First-principles data

| Formula | Symmetry | Functional | Product λ⟨ω²⟩ of EPC constant and mean square phonon frequency [meV²] | ω<sub>log</sub> (r2SCAN, with any SOC correction) [meV] |
|---|---|---|---|---|
| Pd<sub>7</sub>AuAs<sub>2</sub> | I4/mmm | Eliashberg theory (on r²SCAN's linear response, with PBEsol's spin-orbit correction) | 76.4 | 10.3 |
| Nd<sub>3</sub>Mg<sub>4</sub>In<sub>4</sub> | Immm | r2SCAN meta-GGA | 45 | 11.4 |